Simulation summary

Formula, Space group, Case, Functional, Remark, Result
La4Zn2In, R-3m, "(0001) surface, 8.4 Å film", HSE03, -, electronic DOS in a window of about ±0.2 eV centered on the Fermi energy 1.318 states/eV per atom
Co2PtNi4, "Imm2, #44", "(100) facet, t_film = 3.8 Å", PBEsol, -, electronic DOS in a window of about ±0.2 eV centered on the Fermi energy 1.432 states/eV per atom; spin polarisation of the electronic states near the Fermi level -75.11 %; highest spin moment of any atom 1.979 Bohr magnetons
AuAl, "P6_3/mcm, #193", "(0001) facet, t_film = 9.5 Å", LDA, -, electronic DOS in a window of about ±0.2 eV centered on the Fermi energy 0.298 states/eV per atom
Ni2AgAl3, P4/mmm, "(110) surface, 4.1 Å film", HSE06, doubtful, electronic DOS in a window of about ±0.2 eV centered on the Fermi energy 0.368 states/eV per atom
IrCu3, R-3m, "(11-20) surface, 3.9 Å film", HSE06, doubtful, electronic DOS in a window of about ±0.2 eV centered on the Fermi energy 0.552 states/eV per atom
MgIn2, "P-62m, #189", "(10-10) facet, t_film = 14.5 Å", SG4, doubtful, electronic DOS in a window of about ±0.2 eV centered on the Fermi energy 0.520 states/eV per atom
ScSnO2, R-3m, "(11-20) surface, 8.0 Å film", HSE06, -, electronic DOS in a window of about ±0.2 eV centered on the Fermi energy 0.054 states/eV per atom
IrGa2, P-62m, -, HISS, -, electronic DOS in a window of about ±0.2 eV centered on the Fermi energy 0.167 states/eV per atom
MgLaCu2, -, "film, in (10-10) orientation,, roughly 8 Å in thickness, outermost Cu sites occupied by Ag", LDA, -, electronic DOS in a window of about ±0.2 eV centered on the Fermi energy 0.719 states/eV per atom
Mg3PtPd, "Cmcm, #63", "(010) facet, t_film = 15.9 Å", rev-vdW-DF2, -, electronic DOS in a window of about ±0.2 eV centered on the Fermi energy 0.345 states/eV per atom
IrNi5, P-62m, "(10-10) surface, 15.0 Å film", LDA, -, electronic DOS in a window of about ±0.2 eV centered on the Fermi energy 1.743 states/eV per atom; spin polarisation of the electronic states near the Fermi level -43.23 %; highest spin moment of any atom 0.725 Bohr magnetons
VSn2Se6, P-31m, -, rev-vdW-DF2, "doubtful: the cells may differ in a second way, such as a distortion that only some of them made, so their differences needn't come from the stated change", electronic DOS in a window of about ±0.2 eV centered on the Fermi energy 0.524 states/eV per atom
MgMnAu2, "P4/mmm, #123", -, PBEsol, -, electronic DOS in a window of about ±0.2 eV centered on the Fermi energy 0.423 states/eV per atom; ⟨vF⟩ 7.449 10⁵ m/s; spin polarisation of the electronic states near the Fermi level -28.71 %; highest spin moment of any atom 3.934 Bohr magnetons
Nb2O2F3, "C2/c, #15", "(001) facet, t_film = 13.4 Å", r2SCAN, -, electronic DOS in a window of about ±0.2 eV centered on the Fermi energy 0.309 states/eV per atom
AuSn4Sb2, C2/m, "(100) surface, 11.9 Å film", vdW-DF, doubtful, electronic DOS in a window of about ±0.2 eV centered on the Fermi energy 0.415 states/eV per atom
CoNi3Cu2, "P3m1, #156", "(11-20) facet, t_film = 6.2 Å", HISS, -, electronic DOS in a window of about ±0.2 eV centered on the Fermi energy 0.218 states/eV per atom; spin polarisation of the electronic states near the Fermi level -5.34 %; highest spin moment of any atom 2.353 Bohr magnetons
BaCa3Pd, -, "film, in (10-10) orientation,, around 14 Å in thickness, indices relative to the ordered structure's axes, outermost Ba exchanged for La", HISS, -, electronic DOS in a window of about ±0.2 eV centered on the Fermi energy 0.890 states/eV per atom
CaPd4In2, -, "film, in (100) orientation,, around 8 Å in thickness, indices relative to the ordered structure's axes, outermost In exchanged for Tl", HISS, doubtful, electronic DOS in a window of about ±0.2 eV centered on the Fermi energy 0.324 states/eV per atom
NiSe, -, "film, in (110) orientation,, roughly 9 angstroms thick", HSE06, -, electronic DOS in a window of about ±0.2 eV centered on the Fermi energy 0.566 states/eV per atom
MgZrSb, -, "(100) film, about 11 Å thick (on the ordered crystal's own axes), with Zn for the outermost Mg", vdW-DF3-opt2, -, electronic DOS in a window of about ±0.2 eV centered on the Fermi energy 0.440 states/eV per atom
HfTi3C2N2, R3m, -, optB86b-vdW, -, electronic DOS in a window of about ±0.2 eV centered on the Fermi energy 0.336 states/eV per atom
K4PdAs2, "R-3m, #166", "(11-20) facet, t_film = 8.3 Å", PBEsol, -, electronic DOS in a window of about ±0.2 eV centered on the Fermi energy 0.823 states/eV per atom
Mn3Sn, -, "film, in (10-10) orientation,, roughly 9 Å in thickness, outermost Sn sites occupied by Pt", HSE06, -, electronic DOS in a window of about ±0.2 eV centered on the Fermi energy 0.317 states/eV per atom; spin polarisation of the electronic states near the Fermi level -20.67 %; highest spin moment of any atom 4.153 Bohr magnetons
TaCrAlC, "P6_3mc, #186", "(10-10) facet, t_film = 7.7 Å", HSE06, -, electronic DOS in a window of about ±0.2 eV centered on the Fermi energy 0.339 states/eV per atom; spin polarisation of the electronic states near the Fermi level 33.07 %; highest spin moment of any atom 3.001 Bohr magnetons
zircon-type YbVO4, -, "(110) facet, t_film = 7.4 Å", PBEsol, -, electronic DOS in a window of about ±0.2 eV centered on the Fermi energy 1.558 states/eV per atom; spin polarisation of the electronic states near the Fermi level -99.44 %; highest spin moment of any atom 0.821 Bohr magnetons
Sc2InS, "R-3m, #166", "(11-20) facet, t_film = 7.1 Å", PBEsol, -, electronic DOS in a window of about ±0.2 eV centered on the Fermi energy 0.730 states/eV per atom
Zr2CoSi2, "C2/m, #12", -, HSE06, -, electronic DOS in a window of about ±0.2 eV centered on the Fermi energy 0.480 states/eV per atom
tetragonal CeC2, "I4/mmm, #139", "(110) facet, t_film = 10.5 Å", r²SCAN+D4, "doubtful: the average over energy may be far from the value at the Fermi level itself, and can even change the other way", electronic DOS in a window of about ±0.2 eV centered on the Fermi energy 1.711 states/eV per atom
SrY2Ni4Ga2, "C2/m, #12", "(110) facet, t_film = 7.6 Å", PBEsol, -, electronic DOS in a window of about ±0.2 eV centered on the Fermi energy 0.826 states/eV per atom
Pt3Ni2Au, "P4/mmm, #123", "(110) facet, t_film = 3.9 Å", v2-sregTM, -, electronic DOS in a window of about ±0.2 eV centered on the Fermi energy 1.077 states/eV per atom; spin polarisation of the electronic states near the Fermi level -54.66 %; highest spin moment of any atom 0.978 Bohr magnetons
Au3GeSb, "P-1, #2", "(010) facet, t_film = 18.7 Å", r2SCAN, doubtful, electronic DOS in a window of about ±0.2 eV centered on the Fermi energy 0.373 states/eV per atom
ZrMnPt2, "I-4m2, #119", "(100) facet, t_film = 3.9 Å", r2SCAN, -, electronic DOS in a window of about ±0.2 eV centered on the Fermi energy 0.515 states/eV per atom; spin polarisation of the electronic states near the Fermi level -12.52 %; highest spin moment of any atom 4.340 Bohr magnetons